DFT results

We ran r2SCAN on ScBeB₄ (Pbam, orthorhombic) and found that its nearest-neighbour B–B distance is 1.67 angstrom, its NN Be–B separation is 2.14 angstrom and its NN Sc–B separation is 2.47 angstrom.
We ran r2SCAN+rVV10 on PbBi₆Te₁₀ (R-3m, rhombohedral) and found that its avg. Bader vol. (Pb) is 27.2 Å3, its avg. Bader vol. (Bi) is 27.4 Å3 and its avg. Bader vol. (Te) is 40.2 Å3.
When Y₄GeSb₂As (P2/m, monoclinic) is calculated with r2SCAN+rVV10, the As 4p partial density of states at the Fermi level per eV per As atom is 0.13.
When Ag5BiF8 (I-4m2) is calculated with r2SCAN, the mean Bader charge on silver atoms is 0.75 e, the mean Bader charge on bismuth atoms is 2.28 e and the mean Bader charge on fluorine atoms is -0.75 e.